DFT results

Si (silicon), Pd interstitial (Pd_i), charge state q = 0 by DFT-r2SCAN (remark: rough, as an atom is too loosely held to be harmonic) => Pd–Si bond-stretching force constant (4 nearest Si neighbours) 4.2 eV/Å², k_stretch(Pd–Si) for the 5th–10th nearest Si 0.9 eV/Å²